First-principles data

| Crystal | System | Theory | Remark | Grafting energy per additional molecule between grafting densities of 3.93 and 4.49 nm⁻² (negative = favourable) [eV] | Grafting energy per additional molecule between grafting densities of 4.49 and 5.24 nm⁻² (negative = favourable) [eV] |
|---|---|---|---|---|---|
| clean iridium (111) surface | ordered monolayer of the phosphonic acid C12H11O3P (R-PO(OH)2 → RPO3H* + ½ H2, R = biphenyl-4-yl) | BEEF-vdW on rev-vdW-DF2 geometries | not checked against measurements; a thicker slab probably binds a little more strongly; a small difference, which magnifies errors | 1.7 | 1.5 |